We ran ωB97X-D3(BJ) on gaseous AlMe2(vinyl)⁺ (doublet, cation of: dimethyl(vinyl)aluminium) and found that its Hirshfeld charge on Al is 0.70 e, its least positive Hirshfeld charge on one methyl ligand is -0.07 e, its maximum Hirshfeld charge on a single methyl ligand is -0.06 e, its Hirshfeld charge on the vinyl group is 0.43 e, its Hirshfeld ρ_s(Al) is 0.09 and its lowest Hirshfeld spin population among the CH3 ligands is 0.01.
We ran r2SCAN-D4//ωB97X-D3(BJ) on gaseous RhF(NH2)⁺ (triplet, cation of: amidofluororhodium) (remark: a ground state's spin is unsure) and found that its relative electronic energy of the quintet state (triplet = 0) is 0.27 eV.
We ran harmonic transition-state theory on r2SCAN+rVV10//rev-vdW-DF2 on H loss from cyclo[CH(CH2CH3)CH2CH2CH2CH2]* to the surface, giving cyclo[C(CH2CH3)CH2CH2CH2CH2]* + H*, on Al/Co-terminated CoAl(110) (remark: the same calculation in rev-vdW-DF2 missed its lab check on barriers; the slab's lower magnetic state isn't used) and found that its log₁₀ of the forward rate constant k_f (s⁻¹) at 200 °C is 3.7, its log₁₀ of the forward rate constant k_f (s⁻¹) at 300 °C is 5.2, its log₁₀ of the forward rate constant k_f (s⁻¹) at 400 °C is 6.3, its log10 of the reverse rate coefficient in s⁻¹ per surface site at 300 °C, for unit coverages of the reacting species is 7.2 and its base-10 logarithm of the reactive sticking coefficient at 300 °C is -4.5.
When a surface Zn atom (bonded to 3 O, and to O of the adsorbate; 1.6 Å below the adsorbate-free surface's top heavy atom) beside intact adsorbed Si(OEt)4 on clean amorphous InGaZnO4 (at a coverage of 0.86/nm²) is calculated with PBEsol ΔSCF on r2SCAN+rVV10 geometries (remark: its lab check passed, but had no case like this; one small patch, and a learned potential made the glass; at best metastable, as a reacted form is lower), the binding energy offset of the zinc 2p3/2 photoemission peak from the substrate's own peak is 0.18 eV.